Calculations on Ta₄NbVC₂N₄ (No. 156) with SCAN (remark: doubtful: it includes the strain energy of another functional's geometry) yield an enthalpy of mixing ΔH_mix from the P3m1 end members Ta₂NbCN₂ and Ta₂VCN₂ of 4.821 meV atom⁻¹.